First-principles data

Crystal	System	Functional	Remark	Binding energy of the Ru 3d5/2 photoemission line (zero at the Fermi level, calibrated using one measured line) [eV]	Binding energy offset of the ruthenium 3d5/2 photoemission peak from the substrate's own peak [eV]
Ru(0001) surface with a 1/4 ML p(2×2) oxygen adlayer in hcp hollow sites	surface Ru atom (bonded to 9 Ru, and to Ga of the adsorbate; 1.2 Å below the adsorbate-free surface's top heavy atom) beside reacted GaCl3 (split into ClGa (on Ru) and 2 × Cl (on Ru)), adsorbed at a surface density of 0.99 × 10¹⁴ per cm²	RPBE ΔSCF on r2SCAN+rVV10 geometries	its lab check passed, but had no case like this; other products may be lower	279.44	-0.55